Calculated properties

| Crystal | Space group | Functional | Distance to the next valence band [eV] |
|---|---|---|---|
| LiSrTa$_2$O$_6$(OH) | Ama2 | r2SCAN | 0.01 |